DFT results

r²SCAN predicts that PuV4O12 (space group Pbcn) has a volumetric mass density of 3.66 g/cm3, an energy relative to competing phases of 15 meV/atom and an atomization energy per atom of 5.95 eV per atom.

r²SCAN+rVV10 gives monoclinic TiWO4 (space group C2/m, #12) a volumetric mass density of 7.73 g/cm3, an energy relative to competing phases of 20 meV/atom, an atomization energy per atom of 6.86 eV per atom and a total DOS at the Fermi energy of 0.12 per eV per atom.

Experimentally, Ba(IO3)2 (C2/c) has a density of 5.23 g/cm³ (293 K). r²SCAN+rVV10 predicts that monoclinic barium iodate (Ba(IO3)2) (space group P2_1/c, #14) has a volumetric mass density of 4.84 g/cm3 and an atomization energy per atom of 3.58 eV per atom.

r²SCAN predicts that Pt2Be2In (space group I4/mmm) has a volumetric mass density of 12.06 g/cm3, an atomization energy per atom of 4.61 eV per atom and a total DOS at the Fermi energy of 0.263 per eV per atom.

r²SCAN gives rhombohedral Na4F (space group R-3m, #166) a volumetric mass density of 1.42 g/cm3, an energy relative to competing phases of 89 meV/atom, an atomization energy per atom of 2.13 eV per atom and a total DOS at the Fermi energy of 0.26 per eV per atom.

r²SCAN gives cubic Fe8Co7Cu (space group Pm-3m, #221) a volumetric mass density of 8.35 g/cm3, an energy relative to competing phases of 43 meV/atom, an atomization energy per atom of 4.80 eV per atom and a total DOS at the Fermi energy of 0.32 per eV per atom.

r²SCAN gives monoclinic LiMgZnNb3N6 (space group C2, #5) a volumetric mass density of 6.11 g/cm3, an energy relative to competing phases of 130 meV/atom, an atomization energy per atom of 5.36 eV per atom and a total DOS at the Fermi energy of 0.30 per eV per atom.

r²SCAN+rVV10 predicts that cubic InBi3 (space group Pm-3m, #221) has a volumetric mass density of 10.27 g/cm3, an energy relative to competing phases of 156 meV/atom, an atomization energy per atom of 2.44 eV per atom and a total DOS at the Fermi energy of 0.39 per eV per atom.

r²SCAN gives monoclinic BeAlF5 (space group C2/c, #15) a volumetric mass density of 2.91 g/cm3, an energy relative to competing phases of 5 meV/atom and an atomization energy per atom of 5.39 eV per atom.

r²SCAN+rVV10 gives Mg2AlSbN4 (space group I-4) a volumetric mass density of 4.20 g/cm3, an energy relative to competing phases of 28 meV/atom and an atomization energy per atom of 4.52 eV per atom.

r²SCAN predicts that tetragonal MnCo3Al2 (space group P4/mmm, #123) has a volumetric mass density of 6.87 g/cm3, an energy relative to competing phases of 28 meV/atom, an atomization energy per atom of 4.49 eV per atom and a total DOS at the Fermi energy of 0.34 per eV per atom.

r²SCAN gives MnFeB6 (space group P-6m2) a volumetric mass density of 4.94 g/cm3, an energy relative to competing phases of 106 meV/atom, an atomization energy per atom of 5.74 eV per atom and a total DOS at the Fermi energy of 0.31 per eV per atom.

Experimentally, YAgTe2 (P-421m) has a density of 6.45 g/cm³ (tetragonal, AgGdTe2 type, X-ray). r²SCAN+rVV10 gives tetragonal YAgTe2 (space group P-42_1m, #113) a volumetric mass density of 6.39 g/cm3, an energy relative to competing phases of 2 meV/atom and an atomization energy per atom of 4.20 eV per atom.

r²SCAN predicts that hexagonal Mg3AlO2 (space group P6_3/mmc, #194) has a volumetric mass density of 2.94 g/cm3, an energy relative to competing phases of 128 meV/atom, an atomization energy per atom of 4.26 eV per atom and a total DOS at the Fermi energy of 0.10 per eV per atom.

r²SCAN gives cubic Sc3S4 (space group I-43d, #220) a volumetric mass density of 3.49 g/cm3, an energy relative to competing phases of 209 meV/atom, an atomization energy per atom of 5.42 eV per atom and a total DOS at the Fermi energy of 0.69 per eV per atom.

Experimentally, BiFeO3 (R3c) has a density of 8.39 g/cm³ (polycrystal, X-ray). r²SCAN+U gives alpha-bismuth iron oxide a volumetric mass density of 8.29 g/cm3 and an energy relative to competing phases of 4 meV/atom.

r²SCAN predicts that tetragonal CoNi8 (space group I4/mmm, #139) has a volumetric mass density of 9.27 g/cm3, an energy relative to competing phases of -2 meV/atom, an atomization energy per atom of 4.65 eV per atom and a total DOS at the Fermi energy of 0.81 per eV per atom.

r²SCAN predicts that tetragonal CaBi2O6 (space group P4_2/mnm, #136) has a volumetric mass density of 7.24 g/cm3, an energy relative to competing phases of 55 meV/atom and an atomization energy per atom of 4.08 eV per atom.

optB86b-vdW gives rhombohedral Sb2Te5 (space group R-3m, #166) a volumetric mass density of 6.58 g/cm3 and a total DOS at the Fermi energy of 0.627 per eV per atom.

Experimentally, Gd2W3O12 (C2/c) has a density of 7470 kg/m³. r²SCAN predicts that Gd2W3O12 (space group Pbcn) has a volumetric mass density of 4.73 g/cm3, an energy relative to competing phases of 32 meV/atom and an atomization energy per atom of 6.69 eV per atom.

r²SCAN+rVV10 predicts that orthorhombic Si3C4 (space group Pbam, #55) has a volumetric mass density of 3.13 g/cm3, an energy relative to competing phases of 93 meV/atom, an atomization energy per atom of 6.65 eV per atom and a total DOS at the Fermi energy of 0.02 per eV per atom.

In experiments on SrTiO3 (Pm-3m), the density is 5.123 g/cm³ (298 K). r²SCAN predicts that orthorhombic strontium titanium trioxide (SrTiO3) (space group Ima2, #46) has a volumetric mass density of 5.10 g/cm3, an energy relative to competing phases of -47 meV/atom and an atomization energy per atom of 6.45 eV per atom.

r²SCAN gives rhombohedral Rh3Ir5Sb8Se6S2 (space group R3, #146) a volumetric mass density of 9.73 g/cm3, an energy relative to competing phases of 8 meV/atom and an atomization energy per atom of 4.47 eV per atom.

r²SCAN+U+rVV10 gives monoclinic W2HCl5 (space group Cm, #8) a volumetric mass density of 5.04 g/cm3 and an energy relative to competing phases of 86 meV/atom.